DFT results

Task: estimate the HSEsol result for NbSbO$_{4}$ in Pna2$_{1}$.
Answer: ε$_{s}$ 66.4

Q: What does DFT-r2SCAN give for thenardite (Na2SO4) in Fddd?
A: The ε$_{s}$ is 5.3.
In the lab, it shows a static permittivity of 7.9 (298 K).